Simulation summary

Within r2SCAN on HSE06 geometries, an interstitial Cu atom in monoclinic HfO2 in P21/c (charge +2, spin 1/2, about Ci symmetry, nucleus: Cu with 4 O at 1.90 to 1.91 Å and 2 Hf at 2.55 Å, part of the defect and with the most spin) (remark: transition-metal guests' couplings missed their lab check; much of the isotropic part may be the PAW potential's error; the orbital term is left out, and may be large) is found to have an isotropic hyperfine coupling constant a_iso for ⁶³Cu of -352 MHz.

Cu incorporated on the Ti sublattice in anatase TiO2 (charge 0, spin 3/2, about C2v symmetry, nucleus: Cu with 6 O at 1.96 to 2.02 Å, part of the defect and with the most spin) was studied in DD-PBE0 on HSE06 geometries (remark: transition-metal guests' couplings missed their lab check; a lower, rearranged state exists; much of the isotropic part may be the PAW potential's error; the orbital term is left out, and may be large), where its isotropic hyperfine coupling constant a_iso for ⁶³Cu equals -178 MHz.

Within HSE06, Cu on Zn's site next to a vacancy of Zn in wurtzite ZnO in P63mc (charge -2, spin 1/2, about Cs symmetry, nucleus: Cu with 4 O at 1.82 to 2.08 Å, part of the defect and with the most spin) (remark: transition-metal guests' couplings missed their lab check; much of the isotropic part may be the PAW potential's error; the orbital term is left out, and may be large) is found to have an isotropic hyperfine coupling constant a_iso for ⁶³Cu of 28.0 MHz.

Cu incorporated on the Si sublattice in α-quartz SiO2 (charge -1, spin 1, about C2 symmetry, nucleus: Cu with 4 O at 1.81 to 1.82 Å, part of the defect and with the most spin) was studied in HSE06 (remark: transition-metal guests' couplings missed their lab check; much of the isotropic part may be the PAW potential's error; the orbital term is left out, and may be large), where its isotropic hyperfine coupling constant a_iso for ⁶³Cu equals -250 MHz.

Cu on Si's site in zinc-blende SiGe in F-43m (an ordered alloy, charge 0, spin 1/2, about Cs symmetry, nucleus: Cu with 4 Ge at 2.33 to 2.39 Å, part of the defect, 2.39 Å from the atom with the most spin) was studied in r2SCAN on HSE06 geometries (remark: transition-metal guests' couplings missed their lab check; not the lowest state that a search found; not HSE06's ground state; probably depends on the cell's size; a mean over unlike nuclei or directions; sensitive to the k-mesh; much of the isotropic part may be the PAW potential's error; rough, as it's sensitive to the k-mesh; the orbital term is left out, and may be large), where its isotropic hyperfine coupling constant a_iso for ⁶³Cu equals -45.8 MHz.

Within DD-PBE0 on HSE06 geometries, Cu incorporated on the Hf sublattice in ordered Hf0.5Zr0.5O2 in Pc (polar orthorhombic phase, Hf and Zr in alternate (001) planes, charge +1, spin 2, about C1 symmetry, nucleus: Cu with 6 O at 1.94 to 2.22 Å, part of the defect and with the most spin) (remark: transition-metal guests' couplings missed their lab check; this charge is never the stable one; a lower, rearranged state exists; much of the isotropic part may be the PAW potential's error; the orbital term is left out, and may be large) is found to have an isotropic hyperfine coupling constant a_iso for ⁶³Cu of -160 MHz.

Within r2SCAN on HSE06 geometries, Cu incorporated on the Zr sublattice in baddeleyite (ZrO2) (charge +1, spin 1, about C1 symmetry, nucleus: Cu with 4 O at 1.80 to 1.84 Å, part of the defect, 1.84 Å from the atom with the most spin) (remark: transition-metal guests' couplings missed their lab check; a lower, rearranged state exists) is found to have an isotropic hyperfine coupling constant a_iso for ⁶³Cu of -49.9 MHz and a dipolar ⁶³Cu hyperfine coupling A_dip (A∥ = A_iso + 2A_dip) of 11.2 MHz.

Within HSE06, Cu incorporated on the In sublattice in c-In2O3 (charge +1, spin 3/2, on the In site with 6 O at a mean 2.18 Å, about C1 symmetry, nucleus: Cu with 6 O at 1.99 to 2.08 Å, part of the defect and with the most spin) (remark: transition-metal guests' couplings missed their lab check; the ground state is unsure; much of the isotropic part may be the PAW potential's error; the orbital term is left out, and may be large) is found to have an isotropic hyperfine coupling constant a_iso for ⁶³Cu of -217 MHz.

Cu on Ga's site in beta-Ga2O3 in C2/m (charge 0, spin 1, on the Ga site with 6 O at a mean 2.00 Å, about Cs symmetry, nucleus: Cu with 6 O at 1.94 to 2.05 Å, part of the defect and with the most spin) was studied in HSE06 (remark: transition-metal guests' couplings missed their lab check; much of the isotropic part may be the PAW potential's error; the orbital term is left out, and may be large), where its isotropic hyperfine coupling constant a_iso for ⁶³Cu equals -294 MHz.

Cu incorporated on the Al sublattice in α-Al2O3 (charge +1, spin 1/2, about C1 symmetry, nucleus: Cu with 6 O at 1.86 to 1.99 Å, part of the defect and with the most spin) was studied in PBEsol on HSE06 geometries (remark: transition-metal guests' couplings missed their lab check; much of the isotropic part may be the PAW potential's error; the orbital term is left out, and may be large), where its isotropic hyperfine coupling constant a_iso for ⁶³Cu equals -181 MHz.

A substitutional Cu impurity in C in Fd-3m (charge +1, spin 1, about C3v symmetry, nucleus: Cu with 7 C at 1.79 to 2.48 Å, part of the defect and with the most spin) was studied in HSE06 (remark: transition-metal guests' couplings missed their lab check; much of the isotropic part may be the PAW potential's error; the orbital term is left out, and may be large), where its isotropic hyperfine coupling constant a_iso for ⁶³Cu equals -67.0 MHz.

Within DD-PBE0 on HSE06 geometries, a substitutional Cu impurity in Si (charge +1, spin 1, about C3v symmetry, nucleus: Cu with 4 Si at 2.35 to 2.42 Å, part of the defect and with the most spin) (remark: transition-metal guests' couplings missed their lab check; the ground state is unsure; much of the isotropic part may be the PAW potential's error; the orbital term is left out, and may be large) is found to have an isotropic hyperfine coupling constant a_iso for ⁶³Cu of -42.9 MHz.

Cu on Si's site in 4H-SiC in P63mc (4H polytype, charge +1, spin 1, on the hexagonal site of Si, about C1 symmetry, nucleus: Cu with 4 C at 2.00 to 2.02 Å, part of the defect, 2.01 Å from the atom with the most spin) was studied in HSE06 (remark: transition-metal guests' couplings missed their lab check; much of the isotropic part may be the PAW potential's error; the orbital term is left out, and may be large), where its isotropic hyperfine coupling constant a_iso for ⁶³Cu equals -147 MHz.